Computed values

2L WSe2 (parallel, AbA/AbA), layers pressed together at 1 GPa, registry given from bottom to top, anions as capital letters by HSE06-D3(BJ) on r2SCAN+rVV10 geometries (remark: not checked against measurements; sensitive to the layer spacing, which this method didn't relax) -> enthalpy relative to AbA BcB stacking 176.18 meV per unit cell
parallel bilayer of MoS2 with its upper layer shifted 5/12 of the cell's long diagonal from AbA AbA stacking, under a vertical pressure of 4 GPa, sites lettered from the bottom, anions in capitals, AbA BcB is at 1/3 by r2SCAN+rVV10 (remark: not checked against measurements) -> enthalpy relative to AbA BcB stacking 20.05 meV per unit cell, interlayer spacing d (between the facing atomic planes) 2.825 Å, electrostatic potential jump from the vacuum below to the vacuum above -69.2 mV
a parallel bilayer of MoSe2 in AbA AbA stacking, under a vertical pressure of 8 GPa, sites lettered from the bottom, anions in capitals by optB86b-vdW (remark: not checked against measurements; sensitive to the choice of valence shells) -> enthalpy relative to AbA BcB stacking 353.44 meV per unit cell, interlayer spacing d (between the facing atomic planes) 3.242 Å
2L WS2 (parallel, AbA/AbA), layers pressed together at 8 GPa, registry given from bottom to top, anions as capital letters by r2SCAN+rVV10 (remark: not checked against measurements) -> enthalpy relative to AbA BcB stacking 303.63 meV per unit cell, interlayer spacing d (between the facing atomic planes) 3.169 Å
parallel bilayer of H-MoTe2 midway between AbA BcB and AbA CaC stacking, layers pressed together at 8 GPa, registry given from bottom to top, anions as capital letters by r2SCAN+rVV10 (remark: not checked against measurements) -> enthalpy relative to AbA BcB stacking 85.20 meV per unit cell, interlayer spacing d (between the facing atomic planes) 3.035 Å